Simulation summary

zinc-blende GaP (space group F-43m, #216), Co at the Ga position, q = -1, 3 unpaired spins, without phonon-carrier scattering by r2SCAN + T-matrix and Boltzmann transport (remark: this method missed its lab check on dopants that give free carriers; the defect's scattering is probably a little low; leaves out scattering by the defect's spin or reorientation; the change in the bonds probably reaches beyond the atoms calculated) => threshold defect concentration (lowering the lattice thermal conductivity at 300 K by 10%) 5.2e+19 cm⁻³, threshold defect concentration (lowering the lattice thermal conductivity at 300 K by 50%) 7.2e+20 cm⁻³
monoclinic HfO2 (space group P2_1/c, #14), Li at the Hf position, direction-averaged, defect charge -3, carrier-phonon scattering not included by PBEsol (partly with r2SCAN force constants) + T-matrix and Boltzmann transport (remark: the same calculation in r2SCAN missed its lab check on dopants that give free carriers; the defect's scattering is probably a little low; the host's anharmonic force constants fit less well than usual; rough, as an atom is too loosely held to be harmonic) => threshold defect concentration (lowering the lattice thermal conductivity at 300 K by 10%) 2.2e+19 cm⁻³, threshold defect concentration (lowering the lattice thermal conductivity at 300 K by 50%) 3.1e+20 cm⁻³
cubic AlAs, H interstitial defect, defect charge -1, carrier-phonon scattering not included by HSE06 (partly with r2SCAN force constants) + T-matrix and Boltzmann transport (remark: the same calculation in r2SCAN missed its lab check on dopants that give free carriers; the defect's scattering is probably a little low) => threshold defect concentration (lowering the lattice thermal conductivity at 300 K by 10%) 4e+18 cm⁻³, threshold defect concentration (lowering the lattice thermal conductivity at 300 K by 50%) 5.8e+19 cm⁻³
beta-Ga2O3 (space group C2/m, #12), N at the O position, three-coordinate oxygen site (two Ga_tet neighbors), defect charge +1, N relaxed off-center, electron–phonon scattering not included, isotropic average by r2SCAN + T-matrix and Boltzmann transport (remark: this method missed its lab check on dopants that give free carriers; the defect's scattering is probably a little low) => threshold defect concentration (lowering the lattice thermal conductivity at 300 K by 10%) 9.2e+19 cm⁻³
α-Al2O3 (space group R-3c), H on O's site, charge -1, H relaxed off the site, like an interstitial beside a vacancy, no free-carrier scattering, averaged over directions by PBEsol (partly with r2SCAN force constants) + T-matrix and Boltzmann transport (remark: the same calculation in r2SCAN missed its lab check on dopants that give free carriers; the defect's scattering is probably a little low) => threshold defect concentration (lowering the lattice thermal conductivity at 300 K by 10%) 3.2e+19 cm⁻³, threshold defect concentration (lowering the lattice thermal conductivity at 300 K by 50%) 4.8e+20 cm⁻³
w-AlN, Ge at the Al position, direction-averaged, defect charge -1, carrier-phonon scattering not included by r2SCAN + T-matrix and Boltzmann transport (remark: this method missed its lab check on dopants that give free carriers; the defect's scattering is probably a little low) => threshold defect concentration (lowering the lattice thermal conductivity at 300 K by 10%) 1.9e+18 cm⁻³, threshold defect concentration (lowering the lattice thermal conductivity at 300 K by 50%) 3.3e+19 cm⁻³
4H-SiC, Hf at the C position, 4H structure, orientationally averaged, neutral defect, hafnium relaxed away from the hexagonal carbon site, resembling an interstitial-vacancy complex by r2SCAN + T-matrix and Boltzmann transport (remark: this method missed its lab check) => threshold defect concentration (lowering the lattice thermal conductivity at 300 K by 10%) 1.1e+18 cm⁻³, threshold defect concentration (lowering the lattice thermal conductivity at 300 K by 50%) 1.8e+19 cm⁻³
cubic BAs (space group F-43m), Si on B's site, charge +1, no free-carrier scattering by PBEsol (partly with r2SCAN force constants) + T-matrix and Boltzmann transport (remark: the same calculation in r2SCAN missed its lab check on dopants that give free carriers) => threshold defect concentration (lowering the lattice thermal conductivity at 300 K by 10%) 1.3e+18 cm⁻³, threshold defect concentration (lowering the lattice thermal conductivity at 300 K by 50%) 1.6e+19 cm⁻³
zinc-blende Ge0.5Si0.5 (space group F-43m, #216), Ga at the Si position, ordered model, q = -1, without phonon-carrier scattering by HSE06 (partly with r2SCAN force constants) + T-matrix and Boltzmann transport (remark: the same calculation in r2SCAN missed its lab check on dopants that give free carriers; the real, disordered material conducts heat much less well) => threshold defect concentration (lowering the lattice thermal conductivity at 300 K by 10%) 8.1e+18 cm⁻³, threshold defect concentration (lowering the lattice thermal conductivity at 300 K by 50%) 1.5e+20 cm⁻³
zinc-blende InP, Nb at the In position, defect charge +2, carrier-phonon scattering not included by r2SCAN + T-matrix and Boltzmann transport (remark: this method missed its lab check on dopants that give free carriers; the defect's scattering is probably a little low) => threshold defect concentration (lowering the lattice thermal conductivity at 300 K by 10%) 3.8e+18 cm⁻³, threshold defect concentration (lowering the lattice thermal conductivity at 300 K by 50%) 5.1e+19 cm⁻³
beta-Si3N4 (space group P63/m), Ga on Si's site, charge -1, no free-carrier scattering, averaged over directions by HSE06 (partly with r2SCAN force constants) + T-matrix and Boltzmann transport (remark: the same calculation in r2SCAN missed its lab check on dopants that give free carriers; the defect's scattering is probably a little low; this method makes the pure crystal's conductivity far too high; a defect's relative effect may be much too large) => threshold defect concentration (lowering the lattice thermal conductivity at 300 K by 10%) 5e+18 cm⁻³, threshold defect concentration (lowering the lattice thermal conductivity at 300 K by 50%) 7.8e+19 cm⁻³
ZB InAs, Si interstitial defect, defect charge +2, carrier-phonon scattering not included by r2SCAN + T-matrix and Boltzmann transport (remark: this method missed its lab check on dopants that give free carriers; the defect's scattering is probably a little low; the host's gap nearly or wholly closes in this functional) => threshold defect concentration (lowering the lattice thermal conductivity at 300 K by 10%) 1.3e+19 cm⁻³, threshold defect concentration (lowering the lattice thermal conductivity at 300 K by 50%) 2.6e+20 cm⁻³
hexagonal GaN, Si at the Ga position, direction-averaged, defect charge +1, carrier-phonon scattering not included by PBEsol (partly with r2SCAN force constants) + T-matrix and Boltzmann transport (remark: the same calculation in r2SCAN missed its lab check on dopants that give free carriers; the defect's scattering is probably a little low) => threshold defect concentration (lowering the lattice thermal conductivity at 300 K by 10%) 1.5e+19 cm⁻³, threshold defect concentration (lowering the lattice thermal conductivity at 300 K by 50%) 3.4e+20 cm⁻³
Si-I, substitutional O, defect charge -1, 1 unpaired spin, O shifted off its lattice site, akin to an interstitial-vacancy complex, no phonon scattering by electrons or holes by r2SCAN + T-matrix and Boltzmann transport (remark: this method missed its lab check on dopants that give free carriers; leaves out scattering by the defect's spin or reorientation) => threshold defect concentration (lowering the lattice thermal conductivity at 300 K by 10%) 3e+18 cm⁻³, threshold defect concentration (lowering the lattice thermal conductivity at 300 K by 50%) 5.1e+19 cm⁻³
zinc-blende AlP (space group F-43m, #216), Si at the Al position, defect charge +1, carrier-phonon scattering not included by HSE06 (partly with r2SCAN force constants) + T-matrix and Boltzmann transport (remark: the same calculation in r2SCAN missed its lab check on dopants that give free carriers; the defect's scattering is probably a little low) => threshold defect concentration (lowering the lattice thermal conductivity at 300 K by 10%) 5.4e+19 cm⁻³
rock-salt MgO, Se at the O position, zero net charge by HSE06 (partly with r2SCAN force constants) + T-matrix and Boltzmann transport (remark: the same calculation in r2SCAN missed its lab check) => threshold defect concentration (lowering the lattice thermal conductivity at 300 K by 10%) 1.8e+19 cm⁻³, threshold defect concentration (lowering the lattice thermal conductivity at 300 K by 50%) 3.2e+20 cm⁻³
zinc-blende GaAs (space group F-43m), P on Ga's site, neutral by PBEsol (partly with r2SCAN force constants) + T-matrix and Boltzmann transport (remark: the same calculation in r2SCAN missed its lab check; from a small supercell, whose images affect the defect strongly; the force constants are rough) => threshold defect concentration (lowering the lattice thermal conductivity at 300 K by 10%) 2.4e+18 cm⁻³, threshold defect concentration (lowering the lattice thermal conductivity at 300 K by 50%) 5.9e+19 cm⁻³
GaInZnO4 (space group R3m, #160), Co at the Ga position, ordered supercell, charge state 0, 2 unpaired spins, isotropic average by r2SCAN + T-matrix and Boltzmann transport (remark: this method missed its lab check; leaves out scattering by the defect's spin or reorientation; the real, disordered material conducts heat much less well) => threshold defect concentration (lowering the lattice thermal conductivity at 300 K by 10%) 6.9e+20 cm⁻³
zincite (ZnO), Au at the Zn position, charge state -1, off-center Au, phonon-carrier scattering neglected, directionally averaged by r2SCAN + T-matrix and Boltzmann transport (remark: this method missed its lab check on dopants that give free carriers; the defect's scattering is probably a little low) => threshold defect concentration (lowering the lattice thermal conductivity at 300 K by 10%) 4.7e+18 cm⁻³, threshold defect concentration (lowering the lattice thermal conductivity at 300 K by 50%) 9.1e+19 cm⁻³
BN (space group F-43m), As on B's site, charge +2, no free-carrier scattering by HSE06 (partly with r2SCAN force constants) + T-matrix and Boltzmann transport (remark: the same calculation in r2SCAN missed its lab check on dopants that give free carriers; the defect's scattering is probably a little low; from a small supercell, whose images affect the defect strongly) => threshold defect concentration (lowering the lattice thermal conductivity at 300 K by 10%) 2.6e+18 cm⁻³, threshold defect concentration (lowering the lattice thermal conductivity at 300 K by 50%) 5.6e+19 cm⁻³
C (space group Fd-3m), K on C's site, charge +1, 2 unpaired electrons, no free-carrier scattering by r2SCAN + T-matrix and Boltzmann transport (remark: this method missed its lab check on dopants that give free carriers; leaves out scattering by the defect's spin or reorientation) => threshold defect concentration (lowering the lattice thermal conductivity at 300 K by 10%) 1.3e+18 cm⁻³, threshold defect concentration (lowering the lattice thermal conductivity at 300 K by 50%) 1.9e+19 cm⁻³
diamond-cubic Ge (space group Fd-3m), Bi on Ge's site, charge +1, no free-carrier scattering by r2SCAN + T-matrix and Boltzmann transport (remark: this method missed its lab check on dopants that give free carriers) => threshold defect concentration (lowering the lattice thermal conductivity at 300 K by 10%) 8e+18 cm⁻³, threshold defect concentration (lowering the lattice thermal conductivity at 300 K by 50%) 1.8e+20 cm⁻³
rutile GeO2 (space group P4_2/mnm, #136), Sb at the Ge position, direction-averaged, defect charge +1, carrier-phonon scattering not included by HSE06 (partly with r2SCAN force constants) + T-matrix and Boltzmann transport (remark: the same calculation in r2SCAN missed its lab check on dopants that give free carriers; the defect's scattering is probably a little low) => threshold defect concentration (lowering the lattice thermal conductivity at 300 K by 10%) 1.2e+20 cm⁻³
cubic In2O3, Fe interstitial defect, q = +3, 5 unpaired spins, without phonon-carrier scattering by HSE06 (partly with r2SCAN force constants) + T-matrix and Boltzmann transport (remark: the same calculation in r2SCAN missed its lab check on dopants that give free carriers; the defect's scattering is probably a little low; leaves out scattering by the defect's spin or reorientation) => threshold defect concentration (lowering the lattice thermal conductivity at 300 K by 10%) 7e+18 cm⁻³, threshold defect concentration (lowering the lattice thermal conductivity at 300 K by 50%) 1.3e+20 cm⁻³
zinc-blende BP, Ta at the B position, +2 charge state, Ta displaced from the lattice site on relaxation, without phonon–carrier scattering by r2SCAN + T-matrix and Boltzmann transport (remark: this method missed its lab check on dopants that give free carriers) => threshold defect concentration (lowering the lattice thermal conductivity at 300 K by 10%) 6.6e+17 cm⁻³, threshold defect concentration (lowering the lattice thermal conductivity at 300 K by 50%) 1.5e+19 cm⁻³